Calculated properties

Calculations on Sc4RhGa3 in P4/mmm with DFT-r2SCAN yield a states at the Fermi level of 0.44 per eV per atom. With r2SCAN+rVV10, we obtain for Ag2SbSe3 in Cmc21 a states at the Fermi level of 0.63 per eV per atom.